Calculated properties

Q: What does DFT (PBE) give for Sr2GaSbO6 (space group P21/c)?
A: The volume is 13 Å³ per atom.